Computed values

| crystal | symmetry | system | functional | remark | result |
|---|---|---|---|---|---|
| Cd₄SSe₂Te | Pma2, No. 28 | cadmium-site aluminum (next to 1 S, 1 Se and 2 Te), 1 of 16 replaced | BLYP | doubtful: it includes the strain energy of another functional's geometry | substitution energy -0.22 eV |
| rhombohedral Mn₅Al₈ | - | manganese-site silver (next to 6 Al and 6 Mn), 1 of 10 replaced | optB88-vdW | - | mean density of states in a window of roughly ±0.4 eV centred on EF 0.722 states/eV per atom; degree of spin polarisation around EF -14.89 %; maximum local spin moment 2.717 μ_B |
| MnVP₂O₈F₂ | P1̄, No. 2 | neutral oxygen vacancy (site 1 of 4), supercell of 28 atoms | LDA+U | - | net spin magnetisation per cell 10 μ_B; maximum local spin moment 3.738 μ_B |
| NiAl₂ (100) surface | C2/m, No. 12 | 12.8 Å slab | r²SCAN | - | E_surf 1.16 J m-2 |